DFT results

crystal; symmetry; system; method; remark; result
β-BiFeO3; Pnma; (100) surface, 8.3 Å film; HSE; not the ground state; E_vac − E_CBM 3.97 eV
Sc₃Ru₂Pt; P3̄m1, no. 164; Al on the Pt site (Al_Pt), site fraction 1/6; HSE; -; electronic DOS in a window of about ±0.4 eV centered on the Fermi energy 0.322 states/eV per atom